| crystal | space group | case | functional | remark | result | experimental value |
|---|---|---|---|---|---|---|
| Cd2HgO3 | R-3m | - | HSE06 | doubtful | calculated band gap 1.4 eV | - |
| Cr4HfNb | F-43m | Co_Cr defect, 1 in every 16 substituted | PBEsol | - | substitution energy 0.0 eV | - |
| AlGa6Sb7 | Imm2 | In_Ga defect (site 2 of 3), 1 in every 12 substituted | PBEsol | - | substitution energy 0.2 eV | - |
| Al8LuMn4 | C2/m | Sn_Al defect (14-fold site), 1 in every 16 substituted | r²SCAN+rVV10 | - | substitution energy 0.8 eV | - |
| Au2Cu8Ge | - | (100) film, about 13 Å thick (on the ordered crystal's own axes), with Ag for the outermost Au | HSE06 | - | calculated band gap 0.0 eV | - |
| CoPdPt2Cu10 | Pm | - | HSE06 | - | net magnetic moment 0.2 μB/atom | - |
| CoCrIr2 | P4/mmm | - | PBEsol | - | volume 12 Å³/atom | - |
| ordered Sn0.3125Ge0.4375Si0.25 | P3m1 | Sb_Sn defect (next to 3 Si and 1 Sn), 1 in every 15 substituted | r2SCAN | - | lattice constant a 4.168 Å; lattice constant c 27.49 Å; mean distance from the doped site to its 4 nearest neighbours 2.680 Å; change in volume per atom 0.556 % | - |
| La4N4PdPt | Cmmm | - | PBEsol | - | transverse speed of sound in a polycrystal 2.553 km/s; elastic Debye temperature 328.3 K | - |
| Ga4Ir3Pt | P4/mmm | Ga_Pt^{0} defect, 32-atom cell, chemical potentials of the pure elements | PET-OMAD-S (machine-learned potential) | - | formation energy 1.4 eV | - |
| Cd4SSe4Zn | R3m | (11-20) surface plane, d_slab = 6.3 Å | LDA | - | electron affinity 4.3 eV | - |
| GePtSn | F-43m | (110) surface plane, d_slab = 11.0 Å | HSE06 | doubtful: it includes the strain energy of another functional's geometry | surface energy 0.7 J/m2 | - |
| MoTa7 | I4/mmm | (100) surface plane, d_slab = 9.2 Å | r2SCAN | - | work function 4.8 eV | - |
| ordered Zr0.5Ti0.5Si2 | Pmma | - | PET-OMAD-S (machine-learned potential) | - | volume 15 Å³/atom | - |
| anticotunnite Li2O | - | Si_Li defect (4-fold site), 1 in every 32 substituted | HSE06 | doubtful: the result may have an error that comes from the set-up or the analysis | mean distance from the doped site to its 4 nearest neighbours 2.140 Å | - |
| CoNiAl6 | R3m | (11-20) surface, 6.9 Å film | EAM (force field) | - | surface energy 1.2 J/m2 | - |
| Au5Pd4 | - | (100) surface slab, ~8 Å slab cut parallel to the {110} planes of the cubic parent structure | MGGAC | - | work function 4.9 eV | - |
| B2 AuSc | - | Hf_Sc defect, 1 in every 16 substituted | SevenNet-l3i5 (machine-learned potential) | - | substitution energy 0.6 eV | - |
| Cl2KTl | R3m | (11-20) surface plane, d_slab = 4.3 Å | r²SCAN+SOC | doubtful: it includes the strain energy of another functional's geometry | surface energy 0.2 J/m2 | - |
| Hf2PtSe10Sn2 | Cm | free-standing 2D crystal, 2-layer | HSE06 | - | calculated band gap 1.4 eV | - |
| cassiterite (O2Sn) | - | - | TPSS | - | onset of strong absorption (10 per μm) 3.358 eV; reflectance at 589 nm 14.45 %; refractive index at 589 nm 2.214; extinction coefficient at 589 nm 0.152; refractive index at 193 nm 2.327; extinction coefficient at 193 nm 0.729 | refractive index 1.9968 (cassiterite, at 589 nm, anisotropic crystal) |
| Ni3Pt2Y | P6/mmm | Ni_Pt^{0} defect, 36-atom cell, chemical potentials of the pure elements | r2SCAN | doubtful | formation energy 0.8 eV | - |
| Mg2Rh | P-62m | Ag substituting for Mg (12-fold site), 1 in 18 | r2SCAN | - | lattice constant a 7.474 Å; lattice constant c 3.104 Å; mean distance from the doped site to its 12 nearest neighbours 2.885 Å; change in volume per atom -0.531 % | - |
| HfMoN | P4/nmm | Se_N defect, 1 in every 8 substituted | BEEF-vdW | doubtful: it includes the strain energy of another functional's geometry | substitution energy 4.6 eV | - |
| Mg6CuGaO8 | P4/mmm | neutral Cu-on-Mg antisite (site 1 of 3), 32-atom cell | r2SCAN | - | density of states within about 0.4 eV of the Fermi level 0.175 states/eV per atom | - |
| Al3AsGa2P4 | Imm2 | - | PET-OMat-S+D3(BJ) (machine-learned potential) | - | formation energy -0.5 eV/atom | - |
| BaGeIrSn | P4/nmm | (100) surface plane, d_slab = 10.5 Å | PBEsol | - | work function 3.0 eV | - |
| ζ-Cu10Sn3 | P63/m | Pb_Sn defect, 1 in every 6 substituted | HSE06 | - | density of states within about 0.4 eV of the Fermi level 0.179 states/eV per atom | - |
| K4Pt2SeTe3 | Cm | - | PET-OMAD-S (machine-learned potential) | - | formation energy -0.8 eV/atom | - |
| Sr4Ni4Sn7Si | Cm | - | r2SCAN | - | formation energy -0.5 eV/atom | - |
| TiNb3C2N2 | I4/mmm | neutral N interstitial, 32-atom cell | rev-vdW-DF2 | - | density of states within about 0.4 eV of the Fermi level 0.379 states/eV per atom | - |
| Ga12S4Se5Te | P2/m | - | vdW-DF2 | - | density of states within about 0.4 eV of the Fermi level 0.326 states/eV per atom | - |